DFT results

Calculations on a Cl atom (bonded to 3 Mo of the surface) of reacted MoCl5 (split into Cl4Mo (on Mo and O) and Cl (on Mo)) on Mo(110)-(2×1) with 0.5 ML of O in threefold hollow sites (surface coverage 0.89 nm⁻²) with r²SCAN+rVV10 (remark: other products may be lower) yield a shortest bond length Cl-Mo (to the surface) of 2.47 Å, a longest bond length Cl-Mo (to the surface) of 2.61 Å and a height above the adsorbate-free surface's top heavy atom of 0.8 Å.